Simulation summary

wurtzite GaN in P63mc, Mg on Ga's site next to Mn on Ga's site, in its lowest form at each charge | hybrid DFT (HSE06) (remark: not checked against measurements) | defect relaxation volume in charge state +1 at E_F = E_VBM 1.4 Å^3 | relaxation volume of the defect with charge +1, electron chemical potential at the CBM 7.5 Å^3 | slope of defect formation energy vs. (001) biaxial tensile strain, charge state +1, Fermi level at VBM -66 meV/% | linear coefficient of E_f(ε) for uniaxial stress in the [100] direction, ε > 0 in tension, charge state +1, ε_F at the VBM -22 meV/%
cubic Y2O3 in Ia-3, Al–Al complex (Al_Y–Al_Y), charge -1, spin 1/2, on the Y site with 6 O at a mean 2.28 Å and the Y site with 6 O at a mean 2.28 Å, about C1 symmetry, nucleus: Y with 6 O at 2.24 to 2.39 Å, 3.83 Å from the atom with the most spin | hybrid DFT (HSE06) | spin-up minus spin-down electron count in the atom's Voronoi cell 0.120 electrons | net s-electron spin within the atom's projector augmented-wave sphere 0.005 electrons | l = 1 component of the spin population in the atom's PAW sphere 0.017 electrons | d-orbital spin population in the atom's PAW sphere 0.052 electrons | N_f↑ − N_f↓ in the atom's PAW sphere 0.004 electrons